Calculated properties

rev-vdW-DF2 gives the reaction MoBr4(g) + 12 SiH2Cl2(g) → MoSi2(s) + 8 SiHCl3(g) + 2 SiBr2(g) + 8 H2(g) (remark: this method missed its lab check, putting depositions too far uphill) an electronic reaction energy ΔE_r of -1.70 eV, a Gibbs free energy of reaction at 200 °C and 1 bar partial pressure of each gas of -4.21 eV, a Gibbs free energy of reaction at 300 °C and 1 bar partial pressure of each gas of -4.65 eV and a Gibbs free energy of reaction at 400 °C and 1 bar partial pressure of each gas of -5.11 eV.
DFT (r2SCAN) predicts that diffusion of the pair of substitutional W and a vacancy on Si sites along the Σ5 (310)[001] symmetric tilt grain boundary in fluorite NiSi2 (remark: not checked against measurements; the defect's lowest form includes an antisite, and might come apart) has a defect segregation energy with respect to bulk NiSi2 (negative = bound) of -0.34 eV.
RPBE at r2SCAN's lattice predicts that V(As)–H(i) in AlAs (charge +2, C3v symmetry, local vibrational mode: the 2nd highest of 3, a bend or wag of H across its bond to Al, 2-fold degenerate) has a harmonic mode frequency ω (64-site supercell, Brillouin zone sampled at one point) of 543 cm⁻¹.
r2SCAN ΔSCF on r2SCAN+rVV10 geometries predicts that a surface Hf atom (bonded to 3 O and 3 F, and to O of the adsorbate; 2.7 Å below the adsorbate-free surface's top heavy atom) beside intact adsorbed CO2 on amorphous HfO2 with 6.7 F per nm² (coverage 0.84 per nm²) (remark: its lab check passed, but had no case like this; one small patch, and a learned potential made the glass; the surface is metastable, as it has a lower form; its calibration, in a metal, may not carry over; a bond of the surface opens; less sure for a transition metal in a compound) has a Hf 4f7/2 core-level binding energy (CLBE, from the surface's pre-adsorption vacuum level, aligned to one measured peak) of 22.74 eV.
DLPNO-CCSD(T)/CBS//B3LYP-D4 plus ωB97M-V/SMD solvation predicts that Si–Si bond rupture in aqueous medium with NH2O⁻ as the etching species (silicon represented by the cluster SiH2F–SiH3) (3 additional explicit water molecules, 1 M etchant, associative mechanism) (remark: this method missed its lab check) has a ΔG(TS4) vs. separated reactants (H transfer, 25 °C) of -3.0 kJ/mol and a ΔG_PC relative to isolated reactants (T = 25 °C) of -142.8 kJ/mol.
RPBE//rev-vdW-DF2 gives CHC on C/Rh(111) at an C precoverage of 4.0 atoms/nm² (A = 1.01 nm²) (remark: the same calculation in rev-vdW-DF2 missed its lab check on clean surfaces) a formation energy ΔE_f with respect to gaseous CH4 and H2 of 3.70 eV and a change in adsorbate binding energy from the clean surface (positive = weakened, negative = strengthened) of 0.50 eV.
ωB97M-V/SMD//B3LYP-D4 gives the intermediate in the aqueous cleavage of the B-O bond of BF2-OSi(OH)3 (a cluster model of borosilicate glass) by F⁻ with NH4⁺ (3 further explicit waters, etchant at 1 mol/L, its parts already together, associative path; at this point: adduct) a B–O(leaving group) Wiberg bond index of 0.77, an intrinsic atomic orbital (IAO) charge on the B center of 1.02 e and an IAO charge on the leaving O of -0.91 e.
r2SCAN+rVV10 gives the band of the skeletal bend at C bonded to three C and Pt (mixed with the skeletal bend at CH bonded to two C, Ir and Pt; Ir-C stretch of CH2 bonded to C and Ir; the 2nd highest in wavenumber of 3 such; one mode per cell) at the reacting site after the step Pt(MeCp)Me3 → C9H15Pt* + H* (Pt(MeCp)Me3 dissociates at a C-H bond of the ring's methyl) on bare Ir(111) surface (simulation cell of 1.0 nm²) (remark: such values missed their lab check in r2SCAN+rVV10; the product may have lower forms) a harmonic vibrational frequency of 586 cm⁻¹ and a harmonic wavenumber with deuterium substituted for hydrogen of 529 cm⁻¹.
r2SCAN on HSE06 geometries predicts that Sr(Ga) in β-Ga2O3 (charge +2, spin 3/2, on the Ga site with 6 O at a mean 2.00 Å, about Cs symmetry, nucleus: Ga with 4 O at 1.81 to 1.87 Å, 3.89 Å from the atom with the most spin, mean of 2 alike) (remark: a lower, rearranged state exists; a state with opposed spins is lower; the ground state is unsure) has an atomic spin population (Voronoi partitioning) of -0.004 electrons.
HSE06 ΔSCF on r2SCAN+rVV10 geometries gives a C atom (bonded to 3 H and C) of intact adsorbed EtCOOH on bare Ge(100), with buckled dimers (p(2×2)) (coverage 0.78 per nm²) (remark: not checked against measurements) a C 1s CLS vs. C bonded to 3 H and C in gas-phase propionic acid of -0.75 eV.
PBEsol on HSE06 geometries gives Os(Mg) in MgO (charge +3, spin 3/2, about Oh symmetry, nucleus: Os with 6 O at 1.96 to 1.97 Å, part of the defect and with the most spin) (remark: transition-metal guests' couplings missed their lab check; the orbital term is left out, and may be large; the isotropic part lacks core polarization) an Os-189 anisotropic HFCC b (A∥ = a + 2b) of 0.00 MHz.
PBEsol ΔSCF on r2SCAN+rVV10 geometries predicts that a C atom (bonded to 3 H and C) of intact adsorbed EtNH2 on pristine NiAl(110) (at a coverage of 1.08/nm²) (remark: its lab check passed, but had no case like this; the hole is probably overscreened in this small cell; a charge-transfer final state, so the main line may lie higher) has a binding energy of the C 1s photoemission line (zero at the Fermi level, calibrated using one measured line) of 286.16 eV.
optB86b-vdW on r2SCAN geometries gives vacancy-assisted La migration in WC [P-6m2] (substitutional on the W site, paired with V_W) (remark: not checked against measurements; activation energies built on it missed their lab check) an E_m in the (001) plane of 5.15 eV, an upper-bound activation energy for migration in three dimensions of 5.15 eV and a highest transition-state energy among the impurity hops, referenced to the ground-state impurity–vacancy complex of 1.33 eV.
LAK ΔSCF on r2SCAN geometries gives an O atom (neighbours Ga at 1.80 Å (which has 4 O), Zn at 1.91 Å (4 O), Zn at 1.95 Å (5 O)) in amorphous Ga-Zn oxide (Ga:Zn = 1:1) (defect-free, quenched sample 6) (remark: not checked against measurements; a learned potential made the glass) a XPS chemical shift ΔE_b of the O 1s level relative to its mean in the defect-free film of -0.51 eV.
r2SCAN+rVV10 gives the etch step NF3(g) → 3 F (each on 1 Ga) + N (on 1 N), which frees N2, with the surface's Ga-N formed, and Ga-N and Ga-N parted (NF3 breaking its N-F bond) on clean GaN(10-10) (in-plane cell area of 0.99 nm²) (remark: charges from the smooth valence density) a q_Bader(reacting Ga) at the TS of 1.63 e and a q_Bader(reacting F) at the TS of -0.43 e.
DFT (r2SCAN) gives an O atom (neighbours Ga at 1.87 Å (which has 4 O), Ga at 1.94 Å (5 O), In at 2.29 Å (6 O)) in amorphous In-Ga-Zn-O (In:Ga:Zn = 2:3:1) (quenched structure 5, no defects) (remark: not checked against measurements; a learned potential made the glass) an initial-state O 1s core-level shift (CLS) from the mean O binding energy in the defect-free film of -0.14 eV.
DFT (r2SCAN) gives Zn diffusion in bulk Ru (remark: this method missed its lab check) a Zn–V pair migration energy (Ru sites) of 2.16 eV.
r2SCAN+rVV10 gives the reaction N2H4 → NHNH2* + H* (dissociative adsorption) on bare InAs(110) (1.57 nm² cell) (remark: this method missed its lab check on barriers) a transition-state energy relative to the adsorbed state of 1.95 eV, a relative energy of the transition state (zero = separated reactants) of 0.69 eV and a reverse barrier of 0.21 eV.
DFT (r2SCAN) predicts that an O atom (bonded to 2 In and 2 Zn; 2.28 Å from the defect) at an O vacancy holding two H (charge 0; as two H on metals; the missing O was bonded to 1 In, 1 Ga and 2 Zn; nearest metals Ga at 1.8 Å, Zn at 2.1 Å, In at 2.4 Å, Zn at 2.6 Å and Ga at 3.3 Å) in amorphous In-Ga-Zn-O (In:Ga:Zn = 1:1:4) (remark: not checked against measurements; a learned potential made the glass; with the core hole its sign may differ) has an initial-state O 1s core-level shift (CLS) from the mean O binding energy in the defect-free film of 0.35 eV and an initial-state chemical shift of the O 1s XPS binding energy from the same atom's defect-free value of -0.17 eV.
DD-RSH-CAM predicts that Cu(Ta) in LiNbO3-type TaLiO3 has a shortest Cu–O bond length, q = -3 of 2.01 angstrom, a displacement of Cu from the lattice site in charge state -3 of 0.10 angstrom, a shortest Cu–O bond length, q = -4 of 2.13 angstrom and a displacement of Cu from the lattice site in charge state -4 of 0.10 angstrom.
HSE06 on r2SCAN geometries gives a Ga atom (neighbours O at 1.80, 1.81, 2.03 and 2.03 Å; nearest metal Ga at 2.76 Å; 2.16 Å from the defect) at an O vacancy (charge +2; the missing O was bonded to 3 Ga; nearest metals Ga at 2.2 Å, Ga at 2.3 Å, Ga at 2.3 Å, Ga at 3.4 Å and In at 3.4 Å) in amorphous oxide of In and Ga in the atomic ratio 1:5 (remark: such values missed their lab check; a learned potential made the glass) a ⁷¹Ga C_Q of -47.2 MHz and a quadrupolar asymmetry of 0.54.
DFT-PBEsol predicts that the band of the Hf-O stretch of OH bonded to Hf (mixed with the Hf-O stretch of O bonded to Hf and Si; the lower in wavenumber of 2 such; one mode per cell) at the reacting site after the step Hf-O-H* + SiH(NMe2)3 → Hf-O-SiH(NMe2)2* + HNMe2 (earlier: HfCl4 binds at O-H and loses Cl as HCl, then H2O replaces the grafted group's Cl with OH, releasing HCl (three times)) on (101)-oriented alpha-cristobalite SiO2 with 4.9 Q3 Si-OH surface sites per nm² (simulation cell of 1.6 nm²) (remark: the product may have lower forms) has an average bond length for the stretching mode of 2.060 angstrom.
DFT (r2SCAN) gives a vacancy of Zn next to a vacancy of Zn in zinc-blende ZnSe [F-43m] (in its lowest form at each charge) (remark: not checked against measurements) a lowest eigenvalue of the elastic dipole tensor in charge state -2, with the Fermi level at the VBM (positive for lattice expansion) of -11.2 eV, an intermediate principal double-force moment of the defect (elastic dipole, positive = expansive), charge -2, Fermi level at the top of the valence band of -4.3 eV and a largest elastic dipole eigenvalue at charge -2, Fermi energy at the valence-band maximum (positive if the lattice expands) of -3.2 eV.
r2SCAN+rVV10 predicts that SiMe3Cl adsorbed on a free monolayer of MoSe2 (0.66 intact molecules per nm²) (remark: not checked against measurements) has an electronic adsorption energy ΔE_ads, exothermic negative of -0.37 eV.
DFT (r2SCAN) gives an In atom (bonded to 5 O; 3.98 Å from the defect) at an O vacancy holding one H (charge +1; as H on metal; the missing O was bonded to 3 In; nearest metals In at 2.1 Å, In at 2.2 Å, In at 2.2 Å, In at 3.0 Å and In at 3.5 Å) in amorphous In-Ga-Zn-O (In:Ga:Zn = 4:1:1) (remark: such values missed their lab check, which had only other elements; a learned potential made the glass; the sign means little, as η is near 1) a C_Q (e²qQ/h) of ¹¹⁵In of 175 MHz and a quadrupolar asymmetry of 0.98.
DFT (r2SCAN) predicts that Rh(Co) in CoSi2 [Fm-3m] has a net Bader charge of rhodium of -1.72 e, an atomic magnetic moment of rhodium of 0 μB, a V_rel of 6.8 Å^3 and a shortest rhodium-silicon distance of 2.41 angstrom.
r2SCAN+rVV10 gives ZrO2 (polar orthorhombic, No. 29) doped with Zn and Mo on 6.25% and 6.25% of the cation sites respectively (fully relaxed, one Zr28Zn2Mo2O64 special quasirandom structure (SQS), single-domain, x_1 along the long axis and x_3 along P, with P referenced to fluorite) (remark: not checked against measurements) a stiffness matrix element C11 of 304 GPa, a stiffness matrix element C22 of 351 GPa, a stiffness matrix element C33 of 353 GPa, a stiffness matrix element C23 of 116 GPa, a stiffness matrix element C13 of 86 GPa and a stiffness matrix element C12 of 113 GPa.
DFT-PBEsol gives the band of the O-H stretch of weakly hydrogen-bonded OH bonded to two Al (mixed with the O-H stretch of hydrogen-bonded OH bonded to two Al; one mode per cell) at the reacting site after the step O-H* + SiH2Cl2 → O-SiH2Cl* + HCl on hydroxylated (0001) surface of α-Al2O3 at a bridging OH coverage of 15.3 nm⁻² (simulation cell of 1.4 nm²) (remark: not checked against measurements; the product may have lower forms) an IR intensity per cell with the field normal to the surface of 99 km/mol.
optB86b-vdW predicts that the bilayer of MoSSe (Se-Mo-S from the bottom) over MoSSe (S-Mo-Se from the bottom) along the sliding path from AbA BcB to AbA CaC (P = 2 GPa along the layer normal, ABC notation starting at the bottom, uppercase for anion sites) (remark: the same calculation in r2SCAN+rVV10 missed its lab check; sensitive to the choice of valence shells) has a shear domain wall width (Frenkel-Kontorova model) of 2.99 nm.
ωB97X-D3(BJ) predicts that gas-phase HF activation by Ni(CO)3 through oxidative addition to yield NiHF(CO)3 has an activation entropy at 298 K and 1 bar relative to the separated reactants on the singlet surface of -122.3 J/(mol K) and a ZPVE term in the enthalpy barrier for the singlet channel with respect to infinitely separated reactants of -3.0 kJ/mol.
LAK on r2SCAN geometries predicts that ZnO (P63mc) with La on 1.39% of the Zn sites (5.9×10²⁰ cm⁻³) (periodic array of neutral dopants, at the undoped r2SCAN lattice, no spin-orbit coupling) (remark: not checked against measurements) has an Ω_cell × rms electron–dopant matrix element M_kk′ for k and k′ 0.40 Å⁻¹ apart at 0.54 eV from the band edge of 51 eV Å³.
ωB97X-D3(BJ) gives the gas-phase oxidative addition Cu(acac) + N2H4 → Cu(acac)(NH2)2 (acac: acetylacetonate) a ΔS_rxn at 298 K and 1 bar of -170.1 J/(mol K) and a ZPE contribution to the enthalpy of reaction of 0.7 kJ/mol.